Compound; Space group; System; Theory; Remark; Result
4H-SiC; -; Pt atom occupying a Si lattice site (PtSi), 4H host, defect with net charge +2 on the hexagonal silicon lattice site; HSE06; from a small supercell, whose images affect the defect strongly; "interatomic separation r(Pt-C) for the 3 C atoms closest to Pt 1.99 Å; Pt–C stretching force constant for the 3 nearest C neighbors 10.0 eV/Å²; distance between Pt and its 4th closest C neighbour 2.01 Å; bond-stretching force constant k between Pt and its 4th closest C atom 9.4 eV/Å²"
C; Fd-3m; Pt on C's site, charge -1, 3 unpaired electrons; PBEsol; "its small supercell probably lowers the symmetry; from a small supercell, whose images affect the defect strongly"; "interatomic separation r(Pt-C) for the 4 C atoms closest to Pt 1.87 Å; Pt–C stretching force constant for the 4 nearest C neighbors 27.7 eV/Å²"